Simulation summary

| crystal | symmetry | system | functional | remark | result |
|---|---|---|---|---|---|
| wurtzite zinc oxide | P63mc | copper–indium defect pair (Cu_Zn–In_Zn), in its lowest form at each charge | DD-r2SCAN | not checked against measurements | Ω_rel at q = 0 7.7 Å3; rate of change of formation energy with (001) in-plane biaxial tensile strain at charge 0 -130 meV/%; dE_f/dε for uniaxial stress ∥ [100] (ε > 0 in tension, q = 0, min. over orientations) -48 meV/%; dE_f/dε for uniaxial stress ∥ [100] (ε > 0 in tension, q = 0, max. over orientations) -30 meV/% |
| quartz (silica) | P3221 | tin–copper defect pair (Sn_Si–Cu_i), in its lowest form at each charge | HSE | not checked against measurements | ΔV_rel (q = +1, E_F = E_V) 23.1 Å3; relaxation volume for q = +1, E_F at the CBM 39.9 Å3; formation energy shift per percent of tensile biaxial (001) strain, q = +1, at E_F = E_V -101 meV/%; dE_f/dε for uniaxial stress ∥ [100] (ε > 0 in tension, q = +1, E_F = E_VBM, min. over orientations) -85 meV/%; max. dE_f/dε over orientations (uniaxial stress ∥ [100], tensile ε > 0, q = +1, E_F = E_VBM) -4 meV/% |
| AlMo3 | Pm-3n | one Ar atom captured by the Al monovacancy, Ar next to 12 Mo | r²SCAN | rough, from a coarse k-mesh | defect relaxation volume 6.1 Å3 |
| rutile tin dioxide | P42/mnm | interstitial palladium (Pd_i), in the lowest form on its migration path | GGA-PBEsol | not checked against measurements | ΔV_rel (q = +2, E_F = E_V) 13.1 Å3; relaxation volume for q = +2, E_F at the CBM 30.2 Å3 |